Q: What does HSE06 give for Si_Al point defect close to the interface of amorphous Al2O3 on amorphous InGaZnO4 (0.9 Å into the amorphous Al2O3 from interface 1) (remark: one site in one model; shallow levels aren't counted)?
A: The stable charge across the gap of amorphous InGaZnO4 is 1 e.